Relaxed structures from a DFT study of C on Si's site near the interface of nitrided SiO2 on the polar faces of 4H-SiC

They can include metastable forms and reference structures, such as a clean host or a free molecule. Learned potentials proposed many of the starting structures, and made any amorphous part.

A periodic cell (C84H3N13O62Si121, charge +1, net moment 1 μB), relaxed in r2SCAN:
283
Lattice="11.0972 0 0 -0.4268 11.089 0 -0.4669 -0.38 26.8402" pbc="T T T"
C 10.093 2.761 0.588
N 6.904 3.287 0.565
C 2.042 1.961 0.709
C 6.315 6.408 0.7
C 3.252 7.184 0.679
C 0.179 7.826 0.664
C 1.158 4.947 0.808
C 7.938 0.448 0.867
N 4.91 1.187 0.941
N 4.113 4.15 0.93
N 8.342 8.63 0.896
N 5.365 9.41 0.891
N 2.407 10.109 0.925
N 10.523 10.837 0.854
N 9.237 5.708 0.952
Si 1.555 0.206 1.319
Si 9.705 0.977 1.26
Si 6.571 1.623 1.343
Si 0.737 3.207 1.343
Si 8.892 4.02 1.31
Si 5.737 4.664 1.306
Si 4.982 7.72 1.306
Si 1.952 8.424 1.332
Si 10.016 9.158 1.279
Si 7.059 9.795 1.334
Si 3.716 2.451 1.398
Si 2.881 5.405 1.382
Si -0.173 6.148 1.441
Si 8.019 6.939 1.396
Si 4.077 10.585 1.375
C 1.552 0.272 3.216
C 9.667 1.02 3.18
C 6.668 1.752 3.211
C 0.701 3.22 3.221
C 8.785 3.946 3.175
C 5.852 4.687 3.185
C 4.964 7.647 3.204
C 1.961 8.385 3.223
C 10.101 9.128 3.19
C 7.094 9.878 3.233
C 3.687 2.481 3.262
C 2.847 5.451 3.251
C -0.15 6.176 3.287
C 7.958 6.931 3.259
C 4.106 10.603 3.253
Si 8.382 2.227 3.841
Si 8.815 10.373 3.839
Si 6.241 0.014 3.88
Si 3.256 0.754 3.888
Si 0.277 1.497 3.858
Si 5.396 2.981 3.878
Si 2.413 3.723 3.881
Si 10.519 4.449 3.87
Si 7.535 5.206 3.86
Si 4.556 5.937 3.861
Si 1.562 6.679 3.895
Si 9.666 7.431 3.891
Si 6.671 8.159 3.882
Si 3.678 8.884 3.875
Si 0.695 9.636 3.861
C 0.282 1.521 5.75
C 8.39 2.263 5.738
C 7.537 5.223 5.748
C 8.819 10.394 5.74
C 6.254 0.052 5.769
C 3.268 0.784 5.774
C 5.412 3.01 5.76
C 2.416 3.746 5.763
C 10.516 4.476 5.753
C 4.565 5.958 5.753
C 1.566 6.7 5.778
C 9.668 7.45 5.772
C 6.675 8.181 5.772
C 3.691 8.909 5.771
C 0.708 9.651 5.757
Si 1.561 0.288 6.39
Si 9.672 1.028 6.375
Si 6.688 1.778 6.398
Si 3.704 2.518 6.393
Si 0.71 3.25 6.386
Si 8.809 3.994 6.38
Si 5.837 4.735 6.402
Si 2.856 5.473 6.395
Si -0.15 6.216 6.39
Si 7.963 6.954 6.403
Si 4.974 7.687 6.41
Si 1.986 8.427 6.416
Si 10.1 9.175 6.401
Si 7.111 9.911 6.397
Si 4.119 10.643 6.409
C 1.571 0.306 8.267
C 9.675 1.047 8.254
C 6.693 1.804 8.286
C 3.72 2.546 8.271
C 0.721 3.278 8.266
C 8.814 4.027 8.253
C 5.838 4.761 8.29
C 2.867 5.5 8.274
C -0.147 6.243 8.266
C 7.97 6.977 8.294
C 4.978 7.71 8.298
C 1.991 8.449 8.31
C 10.107 9.198 8.291
C 7.114 9.932 8.287
C 4.126 10.666 8.3
Si 7.973 0.573 8.923
Si 4.985 1.312 8.93
Si 2.022 2.026 8.88
Si 10.082 2.784 8.856
Si 7.121 3.537 8.925
Si 4.134 4.272 8.939
Si 1.152 5.039 8.88
Si 9.257 5.746 8.923
Si 6.263 6.488 8.939
Si 0.28 7.962 8.944
Si 8.401 8.713 8.931
Si 5.407 9.436 8.939
Si -0.555 10.928 8.924
Si 3.274 7.22 8.951
Si 2.417 10.179 8.95
C 2.04 2.041 10.743
C 10.081 2.808 10.706
C 1.16 5.076 10.743
C -0.112 -0.128 10.827
C 7.98 0.603 10.82
C 4.986 1.336 10.826
C 7.133 3.568 10.82
C 9.268 5.771 10.827
C 6.274 6.514 10.834
C 8.411 8.747 10.825
C 5.408 9.452 10.839
C 4.144 4.3 10.851
C 3.273 7.237 10.857
C 0.275 7.983 10.852
C 2.419 10.197 10.862
Si 0.727 3.307 11.155
Si 9.706 1.115 11.425
Si 6.693 1.848 11.441
Si 8.86 4.041 11.438
Si 7.99 7.021 11.443
Si 1.588 0.369 11.502
Si 3.704 2.577 11.468
Si 5.865 4.797 11.482
Si 2.838 5.513 11.494
Si -0.125 6.249 11.495
Si 4.982 7.723 11.491
Si 1.98 8.466 11.492
Si 10.119 9.252 11.471
Si 7.115 9.971 11.452
Si 4.137 10.699 11.466
C 0.734 3.323 12.881
C 9.728 1.163 13.318
C 6.682 1.885 13.313
C 8.009 7.06 13.312
C 7.114 10.003 13.34
C 3.698 2.614 13.384
C 8.899 4.054 13.363
C 5.911 4.838 13.399
C 2.82 5.499 13.438
C 4.968 7.717 13.41
C 1.969 8.479 13.377
C 10.127 9.311 13.378
C 4.144 10.707 13.36
C 1.603 0.417 13.497
C -0.128 6.25 13.46
Si 0.358 1.833 13.902
Si 8.413 2.358 13.909
Si 2.212 3.733 13.901
Si -0.377 4.38 13.909
Si 3.685 8.977 13.935
Si 8.816 10.545 13.932
Si 6.264 0.161 13.956
Si 3.351 0.892 14.022
Si 5.433 3.148 14.017
Si 7.67 5.342 13.954
Si 9.688 7.599 13.982
Si 6.698 8.26 13.972
Si 4.55 5.965 14.059
Si 1.566 6.736 14.108
Si 0.731 9.75 14.081
C 0.723 3.301 15.206
O 8.426 2.203 15.545
H 6.702 8.257 15.453
O 3.688 1.005 15.641
O 7.949 5.512 15.576
O 3.495 8.941 15.557
O 8.592 10.734 15.571
N 6.339 0.438 15.701
O 4.543 5.709 15.701
N 9.526 7.855 15.695
N 5.416 3.175 15.797
N 0.761 9.48 15.838
N 1.618 6.826 15.892
Si 7.973 0.767 16.174
Si 5.105 1.512 16.307
H 0.704 3.278 16.295
Si 2.149 8.466 16.335
Si 8.942 6.434 16.478
Si -0.609 8.883 16.746
Si 5.067 4.605 16.795
O 10.295 5.546 16.815
Si 0.586 6.333 17.221
O 8.057 0.896 17.745
O 8.135 7.021 17.731
O 6.037 5.514 17.776
O 0.072 7.793 17.751
O 4.976 1.539 17.922
O 2.678 8.455 17.854
O 9.835 9.811 17.922
O 4.08 3.986 17.962
O 1.164 5.764 18.65
Si 6.818 6.675 18.598
Si 4.085 2.591 18.796
O 0.202 0.857 18.926
O 2.554 2.084 18.856
O 6.011 8.027 19.014
O 1.957 10.517 19.203
Si 7.659 0.564 19.255
Si 9.992 10.625 19.318
Si 2.491 8.998 19.355
O 5.956 10.672 19.356
Si 1.725 0.88 19.499
O 8.94 -0.184 19.884
O 7.498 1.994 19.981
O 7.429 6.166 19.992
Si 0.719 6.541 20.042
Si 5.519 9.24 19.989
O 10.176 6.577 20.106
O 1.494 7.977 20.136
O 3.917 9.084 20.117
O 4.67 2.603 20.308
O 8.988 4.238 20.551
Si 8.847 5.85 20.686
O -0.38 10.068 20.708
O 1.621 1.043 21.117
Si 8.025 3.058 21.082
O 1.165 5.736 21.39
O 6.117 9.292 21.507
O 6.639 3.676 21.687
Si 5.289 2.784 21.789
Si 0.762 -0.116 21.875
O 8.927 2.304 22.17
O 8.643 6.337 22.207
O 5.801 1.444 22.6
O 4.119 3.342 22.733
O 8.373 -0.194 22.755
O 1.394 10.133 22.78
O -0.285 0.588 22.88
Si 6.835 9.738 22.889
Si 1.28 5.798 22.995
Si 9.293 1.07 23.116
O 1.919 4.424 23.548
Si 7.777 6.833 23.453
O 2.249 7.004 23.464
O 7.506 8.416 23.473
O 6.392 5.997 23.557
O -0.133 5.991 23.736
O 3.912 0.329 23.967
Si 5.466 0.686 23.983
Si 3.302 3.789 24.04
O 5.834 10.381 24.02
Si 2.181 10.48 24.149
O 9.098 1.664 24.641
O 4.552 7.461 24.632
O 4.279 4.831 24.802
Si 5.336 6.052 24.76
O 8.622 6.584 24.792
Si 2.954 7.595 24.779
O 2.594 9.143 24.919
O 1.646 0.238 25.12
O 2.931 2.602 25.092
Si 10.05 5.935 25.061
O 0.36 2.503 25.201
O 6.971 3.523 25.184
O 5.847 1.586 25.438
O 9.762 4.343 25.356
Si 9.908 2.739 25.569
Si 1.677 1.741 25.687
C 6.433 2.711 25.866
O 6.16 6.061 26.149
O 2.518 6.729 26.092
O -0.298 6.977 26.114
H 0.729 4.605 26.558

A periodic cell (C84H3N13O62Si121, charge +2), relaxed in r2SCAN:
283
Lattice="11.0972 0 0 -0.4268 11.089 0 -0.4669 -0.38 26.8402" pbc="T T T"
C 7.854 0.55 0.595
C 10.054 2.814 0.584
C 2.033 2.01 0.717
C 6.312 6.46 0.719
C 3.231 7.205 0.671
C 0.172 7.861 0.658
C 1.154 4.987 0.821
N 4.941 1.309 0.93
N 7.047 3.529 0.906
N 8.332 8.705 0.921
N 5.357 9.489 0.887
N 2.415 10.183 0.934
N 10.514 10.891 0.857
N 4.147 4.218 0.968
N 9.211 5.755 0.975
Si 9.669 1.036 1.202
Si 1.549 0.269 1.317
Si 6.613 1.828 1.314
Si 0.702 3.248 1.327
Si 8.742 4.043 1.316
Si 4.984 7.785 1.266
Si 1.953 8.496 1.319
Si 10.008 9.221 1.265
Si 7.046 9.891 1.326
Si 3.723 2.528 1.383
Si 5.803 4.709 1.381
Si 2.889 5.435 1.402
Si -0.203 6.174 1.442
Si 8.018 7.002 1.398
Si 4.096 10.694 1.359
C 9.639 1.065 3.145
C 1.544 0.321 3.221
C 6.67 1.796 3.219
C 0.69 3.266 3.223
C 8.805 4.009 3.221
C 4.955 7.701 3.186
C 1.962 8.434 3.214
C 10.1 9.175 3.191
C 7.086 9.946 3.22
C 4.105 10.672 3.249
C 3.682 2.535 3.267
C 5.827 4.767 3.264
C 2.839 5.498 3.274
C -0.156 6.224 3.297
C 7.949 6.986 3.274
Si 0.253 1.546 3.835
Si 8.372 2.291 3.84
Si 8.805 10.43 3.821
Si 6.237 0.086 3.873
Si 3.249 0.814 3.881
Si 5.396 3.036 3.883
Si 2.402 3.767 3.879
Si 10.506 4.493 3.877
Si 7.532 5.253 3.88
Si 4.547 5.994 3.881
Si 1.553 6.725 3.889
Si 9.66 7.478 3.889
Si 6.664 8.22 3.867
Si 3.678 8.948 3.857
Si 0.689 9.69 3.854
C 0.272 1.557 5.742
C 8.389 2.299 5.749
C 8.815 10.43 5.734
C 6.25 0.089 5.774
C 3.264 0.823 5.778
C 5.409 3.046 5.775
C 2.413 3.783 5.772
C 10.521 4.515 5.769
C 7.537 5.265 5.774
C 4.555 6.007 5.775
C 1.563 6.741 5.783
C 9.665 7.487 5.779
C 6.668 8.223 5.77
C 3.688 8.952 5.766
C 0.705 9.687 5.758
Si 1.558 0.325 6.381
Si 9.668 1.062 6.37
Si 6.688 1.812 6.399
Si 3.704 2.554 6.393
Si 0.71 3.284 6.383
Si 8.814 4.029 6.383
Si 5.834 4.772 6.405
Si 2.853 5.51 6.398
Si -0.149 6.249 6.391
Si 7.959 6.99 6.403
Si 4.971 7.726 6.411
Si 1.987 8.462 6.412
Si 10.097 9.207 6.396
Si 7.107 9.946 6.392
Si 4.119 10.679 6.405
C 1.567 0.332 8.268
C 9.672 1.071 8.255
C 6.69 1.831 8.293
C 3.716 2.573 8.279
C 0.718 3.303 8.271
C 8.811 4.055 8.262
C 5.833 4.79 8.3
C 2.862 5.527 8.283
C -0.15 6.272 8.273
C 7.965 7.008 8.3
C 4.974 7.74 8.306
C 1.989 8.477 8.314
C 10.103 9.225 8.293
C 7.111 9.959 8.29
C 4.122 10.693 8.304
Si 7.972 0.594 8.925
Si 4.984 1.333 8.934
Si 2.022 2.047 8.884
Si 10.082 2.804 8.855
Si 7.12 3.56 8.929
Si 4.135 4.295 8.947
Si 1.153 5.061 8.886
Si 9.257 5.77 8.927
Si 6.262 6.511 8.945
Si 0.28 7.985 8.948
Si 8.401 8.735 8.934
Si 5.407 9.458 8.945
Si -0.556 10.948 8.926
Si 3.275 7.243 8.959
Si 2.417 10.201 8.954
C 2.04 2.051 10.749
C 10.078 2.822 10.705
C 1.157 5.093 10.75
C -0.114 -0.115 10.829
C 7.977 0.617 10.821
C 4.981 1.35 10.83
C 7.13 3.584 10.824
C 9.265 5.788 10.829
C 6.269 6.529 10.843
C 8.408 8.764 10.828
C 5.405 9.465 10.846
C 4.14 4.315 10.859
C 3.271 7.252 10.867
C 0.273 7.998 10.856
C 2.415 10.212 10.866
Si 0.718 3.326 11.159
Si 9.7 1.133 11.43
Si 6.685 1.865 11.447
Si 8.855 4.059 11.44
Si 1.58 0.383 11.516
Si 3.696 2.592 11.481
Si 5.857 4.813 11.499
Si 2.833 5.529 11.512
Si -0.131 6.266 11.507
Si 7.984 7.039 11.452
Si 4.975 7.737 11.512
Si 1.973 8.483 11.505
Si 10.113 9.268 11.482
Si 7.109 9.988 11.462
Si 4.131 10.715 11.476
C 0.74 3.321 12.883
C 9.729 1.165 13.314
C 6.681 1.886 13.311
C 8.905 4.054 13.349
C 8.007 7.061 13.316
C 7.114 10.005 13.344
C 3.696 2.614 13.389
C 5.912 4.834 13.412
C 4.969 7.716 13.432
C 1.969 8.482 13.385
C 10.125 9.311 13.383
C 4.144 10.709 13.363
C 1.599 0.415 13.5
C 2.825 5.499 13.453
C -0.124 6.25 13.463
Si 0.352 1.837 13.911
Si 8.41 2.365 13.905
Si 2.206 3.735 13.918
Si -0.376 4.383 13.922
Si 8.814 10.55 13.938
Si 6.263 0.164 13.969
Si 3.343 0.891 14.033
Si 5.428 3.141 14.036
Si 7.673 5.339 13.954
Si 9.683 7.599 13.995
Si 6.7 8.264 13.992
Si 3.682 8.984 13.955
Si 4.551 5.959 14.102
Si 1.568 6.742 14.129
Si 0.722 9.748 14.103
C 0.718 3.296 15.211
O 8.424 2.216 15.532
H 6.712 8.265 15.471
O 3.677 0.981 15.644
O 7.982 5.477 15.561
O 3.487 8.96 15.571
O 8.596 10.745 15.567
N 6.343 0.431 15.705
O 4.556 5.672 15.736
N 9.523 7.825 15.701
N 5.403 3.135 15.8
N 0.747 9.465 15.848
N 1.644 6.827 15.899
Si 7.98 0.78 16.174
Si 5.091 1.48 16.325
H 0.695 3.27 16.299
Si 2.147 8.472 16.355
Si 8.993 6.371 16.471
Si 5.066 4.536 16.824
O 10.362 5.497 16.752
Si -0.618 8.845 16.762
Si 0.62 6.303 17.23
O 8.101 0.944 17.732
O 6.131 5.341 17.773
O 8.218 6.876 17.762
O 0.067 7.749 17.753
O 4.945 1.502 17.928
O 2.65 8.467 17.87
O 9.803 9.756 17.922
O 4.062 3.932 17.983
Si 6.852 6.564 18.564
O 1.182 5.722 18.651
O 5.944 7.892 18.716
Si 4.063 2.538 18.839
O 0.219 0.762 18.928
O 2.533 2.027 18.924
O 5.947 10.554 19.087
Si 7.622 0.484 19.19
O 2.005 10.474 19.346
Si 9.968 10.564 19.329
Si 2.515 8.943 19.405
Si 1.711 0.82 19.58
Si 5.574 9.106 19.738
O 8.905 -0.232 19.848
O 7.361 1.85 19.99
O 7.412 6.227 20.037
O 10.177 6.445 20.124
Si 0.724 6.468 20.066
O 3.994 8.964 20.072
O 1.501 7.909 20.151
O 4.661 2.521 20.337
O 8.837 4.115 20.332
Si 8.822 5.709 20.653
O -0.436 9.991 20.721
Si 7.98 2.933 21.026
O 6.471 9.075 21.073
O 1.514 0.989 21.188
O 1.189 5.665 21.403
Si 5.282 2.595 21.837
O 6.64 3.49 21.775
Si 0.678 -0.207 21.924
O 9.009 2.221 22.03
O 8.669 5.932 22.241
Si 6.942 9.535 22.546
O 5.734 1.206 22.579
O 8.198 -0.167 22.697
O 4.13 3.193 22.77
O 1.315 10.036 22.817
O -0.394 0.428 22.946
Si 1.339 5.725 23.007
Si 9.214 1.029 23.086
O 7.8 8.302 23.079
Si 7.852 6.729 23.37
O 2.376 6.891 23.448
O 5.574 9.786 23.38
O 1.945 4.337 23.55
O 6.391 6.053 23.579
Si 5.491 0.159 23.794
O -0.046 6.002 23.78
O 3.907 0.094 24.005
Si 3.337 3.712 24.055
Si 2.106 10.37 24.189
O 9.028 1.768 24.558
O 4.31 4.8 24.756
Si 5.355 6.027 24.802
O 8.654 6.611 24.756
O 4.549 7.433 24.839
Si 2.941 7.514 24.812
O 2.426 9.011 24.981
O 1.625 0.211 25.139
O 2.941 2.553 25.126
Si 10.072 5.952 25.058
O 0.329 2.476 25.199
O 6.236 0.565 25.269
O 9.744 4.369 25.351
O 7.58 10.244 25.374
Si 9.875 2.756 25.549
Si 1.658 1.724 25.688
C 7.26 -0.073 25.917
O 2.47 6.629 26.117
O -0.309 7.028 26.122
O 6.204 5.93 26.18
H 0.736 4.645 26.57

A periodic cell (C84H3N13O62Si121, charge +2), relaxed in r2SCAN:
283
Lattice="11.0972 0 0 -0.4268 11.089 0 -0.4669 -0.38 26.8402" pbc="T T T"
C 10.093 2.758 0.586
N 6.92 3.288 0.574
C 2.045 1.957 0.708
C 6.317 6.405 0.697
C 3.252 7.181 0.672
C 0.18 7.82 0.658
C 1.159 4.942 0.804
C 7.944 0.445 0.895
N 4.917 1.186 0.944
N 4.117 4.146 0.93
N 8.344 8.625 0.896
N 5.367 9.406 0.89
N 2.41 10.107 0.924
N 10.526 10.834 0.856
N 9.236 5.701 0.951
Si 9.706 0.973 1.244
Si 1.559 0.205 1.313
Si 6.579 1.619 1.342
Si 0.739 3.203 1.336
Si 8.881 4.012 1.299
Si 5.74 4.661 1.304
Si 4.984 7.715 1.297
Si 1.954 8.422 1.325
Si 10.02 9.154 1.274
Si 7.063 9.792 1.31
Si 3.719 2.45 1.393
Si 2.883 5.401 1.375
Si -0.174 6.142 1.434
Si 8.02 6.932 1.389
Si 4.08 10.585 1.37
C 1.555 0.27 3.213
C 9.667 1.016 3.186
C 6.668 1.751 3.221
C 0.702 3.219 3.218
C 8.785 3.943 3.172
C 5.852 4.686 3.185
C 2.848 5.449 3.248
C 4.964 7.645 3.199
C 1.962 8.383 3.219
C 10.103 9.125 3.188
C 7.098 9.882 3.236
C 3.688 2.48 3.261
C -0.15 6.173 3.283
C 7.96 6.928 3.256
C 4.108 10.601 3.251
Si 8.382 2.227 3.84
Si 8.82 10.37 3.832
Si 6.24 0.015 3.877
Si 3.258 0.753 3.882
Si 0.284 1.497 3.85
Si 5.394 2.983 3.875
Si 2.414 3.722 3.875
Si 10.519 4.446 3.862
Si 7.536 5.203 3.854
Si 4.556 5.934 3.855
Si 1.562 6.676 3.887
Si 9.668 7.428 3.885
Si 6.669 8.151 3.87
Si 3.678 8.882 3.868
Si 0.698 9.634 3.855
C 0.282 1.52 5.746
C 8.391 2.262 5.74
C 10.517 4.474 5.75
C 7.538 5.222 5.747
C 4.566 5.958 5.75
C 8.82 10.392 5.738
C 6.254 0.05 5.77
C 3.269 0.783 5.772
C 5.412 3.009 5.761
C 2.417 3.744 5.761
C 1.568 6.698 5.775
C 9.67 7.448 5.769
C 6.676 8.182 5.766
C 3.691 8.908 5.768
C 0.709 9.65 5.754
Si 1.563 0.285 6.383
Si 9.674 1.027 6.369
Si 6.688 1.778 6.394
Si 3.703 2.517 6.388
Si 0.711 3.251 6.38
Si 8.812 3.994 6.375
Si 5.838 4.735 6.398
Si 2.857 5.472 6.389
Si -0.148 6.214 6.383
Si 7.966 6.952 6.395
Si 4.973 7.686 6.402
Si 1.986 8.425 6.409
Si 10.103 9.171 6.394
Si 7.112 9.91 6.391
Si 4.119 10.641 6.404
C 1.57 0.307 8.264
C 9.675 1.047 8.252
C 6.693 1.804 8.286
C 3.719 2.546 8.27
C 0.72 3.279 8.264
C 8.814 4.028 8.253
C 5.838 4.762 8.289
C 2.866 5.5 8.271
C -0.148 6.244 8.264
C 7.969 6.979 8.289
C 4.978 7.711 8.295
C 1.99 8.449 8.307
C 10.106 9.198 8.288
C 7.113 9.933 8.285
C 4.125 10.666 8.298
Si 7.974 0.572 8.921
Si 4.986 1.311 8.928
Si 2.022 2.025 8.877
Si 10.083 2.782 8.853
Si 7.122 3.537 8.923
Si 4.136 4.272 8.937
Si 1.154 5.038 8.877
Si 9.258 5.745 8.921
Si 6.264 6.488 8.936
Si 3.275 7.22 8.948
Si 0.28 7.96 8.941
Si 8.402 8.712 8.927
Si 5.408 9.435 8.936
Si 2.418 10.178 8.947
Si -0.554 10.926 8.921
C 2.038 2.042 10.742
C 10.076 2.811 10.705
C 1.156 5.08 10.741
C -0.115 -0.125 10.824
C 7.976 0.606 10.818
C 4.983 1.339 10.825
C 7.13 3.571 10.819
C 4.141 4.303 10.849
C 9.264 5.774 10.825
C 6.271 6.518 10.833
C 0.271 7.985 10.849
C 8.408 8.751 10.822
C 5.405 9.454 10.837
C 3.271 7.24 10.855
C 2.415 10.2 10.859
Si 0.721 3.312 11.155
Si 9.7 1.12 11.428
Si 6.687 1.854 11.444
Si 8.854 4.047 11.442
Si 7.985 7.027 11.446
Si 1.582 0.374 11.507
Si 3.698 2.582 11.472
Si 5.859 4.803 11.487
Si 2.832 5.519 11.498
Si -0.131 6.254 11.499
Si 4.976 7.728 11.495
Si 1.973 8.471 11.494
Si 10.113 9.258 11.475
Si 7.109 9.976 11.455
Si 4.131 10.704 11.468
C 0.73 3.324 12.88
C 9.724 1.165 13.318
C 6.679 1.889 13.312
C 8.006 7.064 13.312
C 7.11 10.006 13.34
C 3.695 2.619 13.383
C 8.896 4.056 13.362
C 5.91 4.841 13.399
C 2.817 5.501 13.437
C 4.965 7.719 13.41
C 1.965 8.48 13.375
C 10.124 9.314 13.377
C 4.14 10.71 13.359
C 1.6 0.419 13.495
C -0.131 6.251 13.46
Si 0.352 1.837 13.908
Si 8.408 2.362 13.916
Si 2.205 3.738 13.908
Si -0.38 4.385 13.917
Si 3.679 8.982 13.94
Si 8.81 10.549 13.937
Si 6.259 0.166 13.964
Si 3.346 0.898 14.029
Si 5.429 3.154 14.027
Si 7.667 5.348 13.96
Si 9.683 7.605 13.99
Si 6.694 8.264 13.978
Si 4.545 5.969 14.067
Si 1.561 6.742 14.118
Si 0.726 9.753 14.089
C 0.719 3.304 15.208
O 8.423 2.205 15.548
H 6.697 8.263 15.458
O 3.685 1.011 15.642
O 7.95 5.516 15.576
O 3.488 8.947 15.558
O 8.586 10.739 15.572
N 6.334 0.443 15.702
O 4.535 5.709 15.702
N 9.522 7.861 15.697
N 5.413 3.179 15.799
N 0.757 9.483 15.838
N 1.617 6.83 15.892
Si 7.969 0.769 16.184
Si 5.101 1.518 16.316
H 0.7 3.281 16.297
Si 2.146 8.471 16.345
Si 8.94 6.439 16.485
Si 5.063 4.61 16.805
O 10.296 5.55 16.807
Si -0.614 8.888 16.753
Si 0.585 6.334 17.227
O 8.132 7.027 17.731
O 0.073 7.797 17.748
O 8.049 0.897 17.75
O 6.037 5.522 17.772
O 4.974 1.544 17.926
O 2.679 8.456 17.858
O 9.831 9.816 17.923
O 4.076 3.988 17.964
O 1.167 5.764 18.648
Si 6.818 6.679 18.605
Si 4.082 2.595 18.805
O 0.203 0.857 18.927
O 2.553 2.085 18.86
O 6.013 8.03 19.02
O 1.958 10.517 19.202
Si 7.657 0.567 19.266
Si 9.993 10.628 19.324
Si 2.492 9 19.363
O 5.954 10.675 19.365
Si 1.726 0.88 19.504
O 8.94 -0.182 19.887
O 7.5 1.999 19.983
O 7.434 6.155 19.989
Si 0.722 6.538 20.047
Si 5.52 9.241 19.998
O 10.18 6.573 20.103
O 1.494 7.975 20.136
O 3.917 9.083 20.123
O 4.673 2.609 20.312
O 8.996 4.238 20.565
Si 8.852 5.85 20.69
O -0.379 10.067 20.709
O 1.623 1.04 21.121
Si 8.029 3.058 21.089
O 1.171 5.73 21.39
O 6.119 9.288 21.515
O 6.644 3.678 21.694
Si 5.294 2.788 21.794
Si 0.764 -0.12 21.878
O 8.929 2.296 22.173
O 8.645 6.353 22.205
O 5.805 1.444 22.601
O 4.123 3.343 22.738
O 8.377 -0.202 22.758
O 1.398 10.127 22.781
O -0.282 0.582 22.885
Si 6.835 9.734 22.897
Si 1.287 5.793 22.995
Si 9.296 1.062 23.116
Si 7.777 6.833 23.455
O 2.256 7.001 23.461
O 7.496 8.413 23.492
O 1.923 4.422 23.557
O 6.395 5.99 23.557
O -0.128 5.99 23.733
O 3.912 0.33 23.968
Si 5.466 0.685 23.98
Si 3.306 3.787 24.045
O 5.836 10.383 24.027
Si 2.184 10.475 24.148
O 9.1 1.657 24.643
O 4.557 7.455 24.644
O 4.284 4.825 24.813
Si 5.34 6.045 24.76
O 8.624 6.578 24.793
Si 2.959 7.593 24.776
O 2.602 9.14 24.921
O 1.65 0.23 25.125
O 2.936 2.598 25.097
Si 10.053 5.93 25.055
O 0.363 2.499 25.202
O 6.989 3.519 25.186
O 5.848 1.59 25.442
O 9.768 4.34 25.358
Si 9.91 2.735 25.562
Si 1.681 1.736 25.683
C 6.444 2.706 25.86
O 6.171 6.053 26.149
O 2.514 6.726 26.09
O -0.296 6.973 26.112
H 0.731 4.6 26.554
